Formula, Space group, System, Method, Remark, Average electron effective mass [m_e]
KLiH2S2, No. 115, under 16 GPa pressure, PBE+D3(BJ), -, 0.26
tin hafnium sulfide (SnHfS4), -, 2D sheet, rSCAN, -, 0.30
ordered In0.5Al0.5N, No. 160, -0.8% [0001] uniaxial strain, DFT-PBE, -, 0.11
W2SSeTe2, No. 156, under 1 GPa pressure, GLLB-SC, doubtful, 0.50
Cd5Zn2S7, R3m, -, DFT (LDA), -, 0.11
h-boron nitride, -, "biaxial ε∥ = -0.75%, (0001) plane", non-SCC DFTB+LJ (tight binding), -, 0.56
magnesium cadmium zinc oxide (MgCdZnO3), No. 156, "biaxial ε∥ = -1%, (0001) plane", LDA (VWN), -, 0.21
K2IBr, P4/mmm, -, revPBE, -, 0.37
Al2TaPO8, No. 3, -, DFT-r2SCAN, doubtful, 2.17
SnGeSi2O8, P3m1, -, DFT-PBEsol, -, 0.59
Ba2SnTiO6, P4/mmm, "+1% biaxial strain in the (110) plane, other dimensions held", DFT-PBEsol, doubtful, 0.67
PtTe2, -, sheet, DFT-r2SCAN, -, 0.38
indium gallium aluminum nitride (InGaAl2N4), No. 156, -0.5% [1-100] uniaxial strain, DFT-PBEsol, -, 0.20
tungsten disulfide (WS2), No. 194, -, GFN1-xTB (tight binding), doubtful, 0.87
HfGe3Si2N8, No. 6, -, DFT (LDA), -, 0.36
iron aluminum oxide (Fe3AlO6), No. 146, -, DFT-PBE, doubtful, 3.82